Zn$_{10}$Au$_4$RhIr (space group Cmmm) was studied in DFT (PBEsol), where its mean density of states in a window of roughly ±0.4 eV centred on E$_F$ equals 0.281 states/eV per atom and its mixing energy relative to IrAu$_2$Zn$_5$ and RhAu$_2$Zn$_5$ in the I4/mmm structure equals 0.055 meV atom⁻¹.
Within DFT (PBEsol), a neutral O interstitial in Pd2CuAl3 (space group P-3m1) (36-atom cell) is found to have a mean density of states in a window of roughly ±0.4 eV centred on E$_F$ of 0.242 states/eV per atom.
Within WC, a neutral Sn vacancy (4-fold site) in Sr2Rh4ZnSn3 (space group P-4m2) (30-atom cell) is found to have a mean density of states in a window of roughly ±0.4 eV centred on E$_F$ of 0.465 states/eV per atom.
ZnY$_6$Te$_3$S$_2$ (space group C2/m) was studied in BEEF-vdW, where its mean density of states in a window of roughly ±0.4 eV centred on E$_F$ equals 0.446 states/eV per atom.